Simulation summary

monoclinic LaBiO₄ (C2/c, #15) was studied in r2SCAN, where its elastic constant (C46) equals -4.3 GPa.

tetragonal AgMgPO₄ (I4̄, #82) was studied in r2SCAN, where its elastic constant (C16) equals 0.8 GPa.

βII-lithium iron silicate was studied in r2SCAN+U, where its elastic constant (C44) equals 36.4 GPa, its elastic constant (C55) equals 49.6 GPa and its elastic constant (C66) equals 48.3 GPa.

rhombohedral Mg₃Pd₄Sb (R3̄m, #166) was studied in r2SCAN, where its elastic constant (C11) equals 179 GPa, its elastic constant (C12) equals 79.3 GPa, its elastic constant (C13) equals 73.1 GPa, its elastic constant (C33) equals 197 GPa, its elastic constant (C44) equals 33.7 GPa and its elastic constant (C14) equals -20.6 GPa.

PdAu2Sb4 (C2/m) was studied in r2SCAN, where its elastic constant (C11) equals 102 GPa, its elastic constant (C12) equals 68.1 GPa, its elastic constant (C13) equals 67.5 GPa, its elastic constant (C22) equals 128 GPa, its elastic constant (C23) equals 71.5 GPa and its elastic constant (C33) equals 113 GPa.

monoclinic Sc₃Ru₂Si₄ (C2/m, #12) was studied in r2SCAN, where its elastic constant (C11) equals 199 GPa, its elastic constant (C12) equals 111 GPa, its elastic constant (C13) equals 71.6 GPa, its elastic constant (C22) equals 232 GPa, its elastic constant (C23) equals 88.4 GPa and its elastic constant (C33) equals 266 GPa.

Within r2SCAN, Ba3CoON2 (P4/mmm) is found to have an elastic constant (C11) of 97.1 GPa, an elastic constant (C12) of 42.0 GPa, an elastic constant (C13) of 45.8 GPa, an elastic constant (C33) of 142 GPa, an elastic constant (C44) of 25.6 GPa and an elastic constant (C66) of 39.2 GPa.

La6CP2S3 (C2/m) was studied in r2SCAN+rVV10, where its elastic constant (C46) equals -10.0 GPa.